Simulation summary

| compound | case | functional | remark | result |
|---|---|---|---|---|
| sodium- and yttrium-codoped wurtzite ZnO, with 16.7% and 16.7% of cation sites occupied, respectively | stress-free, one quasi-random Zn32Na8Y8O48 cell, single domain | DFT-PBEsol | not checked against measurements | e31 -0.34 C/m2; e15 -0.32 C/m2; clamped-film piezoelectric coefficient e31,f -1.55 C/m2 |
| polar orthorhombic Hf0.5Zr0.5O2 (space group Pca2_1) with 9.38% of the cations replaced by Sc and 9.38% by V | stress-free, one quasi-random Hf13Zr13Sc3V3O64 cell, single domain, axis 1 the long one and 3 along the polarization as counted from fluorite | r2SCAN+rVV10 | not checked against measurements | e31 -1.68 C/m2; e32 -1.08 C/m2; e15 -0.65 C/m2; e24 0.34 C/m2 |